First-principles data

monoclinic NaScV2O7 [C2] by DFT (r2SCAN) -> Bader volume averaged over Na sites 8.9 Å3, Bader volume averaged over Sc sites 8.6 Å3, Bader volume averaged over V sites 7.5 Å3, Bader volume averaged over O sites 16.7 Å3
Cs2RbCa2Cl7 [I4/mmm] by r2SCAN+rVV10 -> Bader volume averaged over Cs sites 39.5 Å3, Bader volume averaged over Rb sites 30.8 Å3, Bader volume averaged over Ca sites 12.5 Å3, Bader volume averaged over Cl sites 35.3 Å3
tetragonal YZrGe [P4/nmm] by DFT (r2SCAN) -> Bader volume averaged over Y sites 17.4 Å3, Bader volume averaged over Zr sites 19.6 Å3, Bader volume averaged over Ge sites 32.6 Å3
orthorhombic Mg5Pd6Pt [Immm] by DFT (r2SCAN) -> Bader volume averaged over Mg sites 5.4 Å3, Bader volume averaged over Pd sites 22.8 Å3, Bader volume averaged over Pt sites 21.5 Å3
tetragonal thorium oxysulfide [P4/nmm] by DFT (r2SCAN) -> Bader volume averaged over Th sites 17.9 Å3, Bader volume averaged over O sites 11.4 Å3, Bader volume averaged over S sites 24.2 Å3
monoclinic ZnGe2Cl6 [C2/c] by r2SCAN+rVV10 -> Bader volume averaged over Zn sites 12.7 Å3, Bader volume averaged over Ge sites 18.9 Å3, Bader volume averaged over Cl sites 30.6 Å3
hexagonal LaAuSi [P6_3/mmc] by DFT (r2SCAN) -> Bader volume averaged over La sites 21.9 Å3, Bader volume averaged over Au sites 26.8 Å3, Bader volume averaged over Si sites 21.5 Å3
Mn3B7O13I [F-43c] by r2SCAN+U -> Bader volume averaged over Mn sites 11.1 Å3, Bader volume averaged over B sites 1.2 Å3, Bader volume averaged over O sites 11.9 Å3, Bader volume averaged over I sites 37.1 Å3
hexagonal Y2Fe7B3 [P6/mmm] by DFT (r2SCAN) -> Bader volume averaged over Y sites 14.3 Å3, Bader volume averaged over Fe sites 13.0 Å3, Bader volume averaged over B sites 10.3 Å3
monoclinic Ta32N3 [P2/m] by DFT (r2SCAN) -> Bader volume averaged over Ta sites 17.6 Å3, Bader volume averaged over N sites 10.0 Å3
orthorhombic Ti2Pt3Si4 [Cmce] by DFT (r2SCAN) -> Bader volume averaged over Ti sites 11.1 Å3, Bader volume averaged over Pt sites 21.4 Å3, Bader volume averaged over Si sites 11.6 Å3
orthorhombic MgAg14Ga [Amm2] by DFT (r2SCAN) -> Bader volume averaged over Mg sites 6.1 Å3, Bader volume averaged over Ag sites 18.0 Å3, Bader volume averaged over Ga sites 17.8 Å3